am-InGaZnO4, In atom (with a share of the trapped electrons; neighbours O at 2.19, 2.30, 2.37 and 2.56 Å; nearest metal Zn at 2.87 Å; 2.26 Å from the defect) at an O vacancy holding one H (charge -1; as H on metal; the missing O was bonded to 2 In and 2 Zn; nearest metals Zn at 1.6 Å, Zn at 2.2 Å, In at 2.3 Å, In at 2.6 Å and Zn at 3.1 Å) | r2SCAN (remark: not checked against measurements; a learned potential made the glass; it may ionize in a larger cell; metals trap two of the electrons, and in HSE06 such forms are almost never as stable as charge +1; includes a lasting rearrangement of the glass; without the cell's charged background, about 0.2 eV higher per unit of positive charge; with the core hole its sign may differ) | initial-state In 1s binding-energy shift (relative to its element's mean in the defect-free film): 0.18 eV | initial-state In 1s binding-energy shift (relative to the same atom without the defect): -0.27 eV